First-principles data

[r2SCAN] Ru2Ni (No. 139): D_calc = 11.42 g/cm^3, mean nearest-neighbor separation = 2.600 angstrom, a-axis length = 2.643 angstrom, lattice parameter c = 10.85 angstrom, mean Ni-site bond distance (CN = 12) = 2.616 angstrom
[r²SCAN+D3(BJ)] As2OSe2 (No. 4): average distance from Se to its 2 nearest neighbors = 2.443 angstrom
[PET-OMAD-S (machine-learned potential)] AlSi5Mo2Ru4 (No. 139): Voigt–Reuss–Hill shear modulus = 90.41 GPa, Young's modulus (Voigt–Reuss–Hill average) = 239.9 GPa, elastic stiffness constant C11 = 346.3 GPa, elastic stiffness constant C12 = 189.7 GPa, elastic stiffness constant C13 = 160.4 GPa, elastic stiffness constant C33 = 365.4 GPa
[HISS] C15 TaV2 (No. 227), uniaxial strain ∥ [110]: -3%: N(E) within ~0.2 eV of EF = 0.842 states/eV per atom, elastic strain energy = 1.205 meV/atom, σ (uniaxial, tension positive) = -2.313 GPa
[r²SCAN+rVV10] NbSi (No. 198): N(E) within ~0.2 eV of EF = 0.441 states/eV per atom
[CAM-B3LYP] ScTlGeBr6 (P312), on the lattice of ScTlGeCl6: computed Eg^dir = 6.075 eV
[PBEsol] CsMgBeI5 (No. 1): CBM effective mass = 0.32 m_e
[PBE0-1/3] CsGaSbH (P3m1): mean atomic volume = 28.3 A^3/atom